InGaZnO4 (amorphous, quench rate = 3 K/ps), Ga atom (bonded to 4 O; 2.50 Å from the defect) at interstitial H (charge -1; as a hydroxyl; nearest metals Ga at 2.4 Å, Ga at 2.5 Å, Zn at 2.5 Å, Ga at 2.6 Å and In at 2.7 Å) | r²SCAN (remark: not checked against measurements; a learned potential made the glass; metals trap two of the electrons, and in HSE06 such forms are almost never as stable as charge +1; includes a lasting rearrangement of the glass; without the cell's charged background, about 0.2 eV higher per unit of positive charge; with the core hole its sign may differ) | initial-state Ga 1s binding-energy shift (relative to its element's mean in the defect-free film): 0.21 eV | initial-state Ga 1s binding-energy shift (relative to the same atom without the defect): -0.06 eV